According to DSH, rhombohedral BeCdZn2S4 (R3m, No. 160) has a calculated smallest valence-to-conduction band gap at the same k-point of 3.410 eV.
At the r2SCAN level, rhombohedral CsRbPdH2 (R3m, No. 160) shows a calculated smallest valence-to-conduction band gap at the same k-point of 2.275 eV.
According to HSE06, monoclinic BeZn3Se4 (Pm, No. 6) (+2.4% biaxial strain in the (010) plane) has a calculated smallest valence-to-conduction band gap at the same k-point of 2.575 eV.
According to HSE06, monoclinic RbNa2Sc3Se6 (Cm, No. 8) has a calculated smallest valence-to-conduction band gap at the same k-point of 2.933 eV.
At the HSE06 level, orthorhombic Sc2GaN3 (Immm, No. 71) (-1.2% biaxial strain in the (001) plane) shows a calculated smallest valence-to-conduction band gap at the same k-point of 2.675 eV.
At the HSE06 level, hexagonal KLiSe (P-6m2, No. 187) shows a calculated smallest valence-to-conduction band gap at the same k-point of 3.183 eV.
According to r2SCAN, monoclinic ZrHf2O6 (Cm, No. 8) has a calculated smallest valence-to-conduction band gap at the same k-point of 4.668 eV.
At the RS-DDH level, rhombohedral ordered AlP0.75As0.25 (R3m, No. 160) (-1% biaxial strain in the (0001) plane) shows a calculated smallest valence-to-conduction band gap at the same k-point of 3.031 eV.